Computed values

With r²SCAN+D3(BJ)-ATM, we obtain for Bi substituting for Te (site 2 of 3) in Cd2Zn2SeTe3 (space group P3m1) (1 in 12) an energy of substitution of 1.92 eV. Calculations on Zn-site Fe (next to 3 Se and 1 Te) in Zn5Se4Te (space group Cm, #8) (on 1 of 15 sublattice sites) with LDA (remark: doubtful: it includes the strain energy of another functional's geometry) yield an energy of substitution of 1.98 eV. With PBEsol, we obtain for Zr-site Ta in B1 zirconium nitride (on 1 of 27 sublattice sites) an energy of substitution of 1.76 eV. With vdW-DF-cx, we obtain for vanadium-site Bi in MgV2O4 (space group I41/amd, #141) (on 1 of 8 sublattice sites) (remark: doubtful: it includes the strain energy of another functional's geometry) an energy of substitution of 5.19 eV. With r²SCAN+D3(BJ), we obtain for Au-site Hg in B2 cesium auride (on 1 of 16 sublattice sites) (remark: doubtful: it includes the strain energy of another functional's geometry) an energy of substitution of 0.35 eV. With PBEsol, we obtain for Cd-site Cu (site 2 of 2) in BeCd3O4 (space group Pmn21, #31) (on 1 of 12 sublattice sites) an energy of substitution of 1.70 eV. Calculations on O-site P (2-fold site) in PdHgRh2O6 (space group Cmmm, #65) (on 1 of 18 sublattice sites) with MACE-MPA-0 (machine-learned potential) yield an energy of substitution of 1.84 eV. Calculations on Cu-site Cd in chalcopyrite copper aluminum ditelluride (on 1 of 8 sublattice sites) with LDA (remark: doubtful: it includes the strain energy of another functional's geometry) yield an energy of substitution of 0.91 eV. With r²SCAN+SOC, we obtain for C-site S (site 6 of 6) in Ge3Si5C6 (space group P1, #1) (on 1 of 12 sublattice sites) (remark: doubtful: it includes the strain energy of another functional's geometry) an energy of substitution of 2.26 eV. With HSE06, we obtain for Mg-site Al in Ca4MgAu (space group F-43m, #216) (on 1 of 4 sublattice sites) an energy of substitution of -0.17 eV. Calculations on Co substituting for Ir (site 2 of 3) in La4Ir3Ga (space group Pmm2) (1 in 12) with r2SCAN yield an energy of substitution of 1.96 eV. Calculations on Mn-site W (next to 7 Al and 5 Mn) in rhombohedral Mn5Al8 (on 1 of 10 sublattice sites) with r2SCAN (remark: doubtful) yield an energy of substitution of 0.21 eV. With r²SCAN+SOC, we obtain for In-site Bi in Sc3In2Te6 (space group C2/m, #12) (on 1 of 6 sublattice sites) (remark: doubtful: it includes the strain energy of another functional's geometry) an energy of substitution of 0.86 eV. Calculations on Si-site Br in FeSi-type ruthenium monosilicide (space group P213, #198) (on 1 of 16 sublattice sites) with PET-OMAD-S (machine-learned potential) yield an energy of substitution of 4.11 eV. Calculations on Al-site Ge (12-fold site) in Mn2CoAl3 (space group P4/mmm, #123) (on 1 of 12 sublattice sites) with LDA (remark: doubtful: it includes the strain energy of another functional's geometry) yield an energy of substitution of 0.44 eV. With MACE-MPA-0 (machine-learned potential), we obtain for S-site Cl (next to 5 Pb and 1 Sr) in SrPb3S4 (space group Cmmm, #65) (on 1 of 16 sublattice sites) an energy of substitution of -0.48 eV.